DFT results

Task: estimate the r2SCAN+D3(BJ) result for a (11-20)-oriented ordered MgS0.5Se0.5 surface in P3m1, #156 (6.2-Å-thick slab).
Answer: ionisation energy 6.38 eV

Q: What does DFT (LDA) give for a (11-20)-oriented Al2GaP2As surface in P3m1, #156 (7.9-Å-thick slab)?
A: The ionisation energy is 5.54 eV.

Task: estimate the PBE0@PBE result for the (110) surface of Pb6S3SeTe2 in P2/m (3.8 Å film).
Answer: ionisation energy 5.07 eV

Q: What does hybrid DFT (HSE06) give for a (0 1 0)-oriented ordered Mg0.5Zn0.5O surface in C2/m, #12 (6.0-Å-thick slab)?
A: The ionisation energy is 5.73 eV.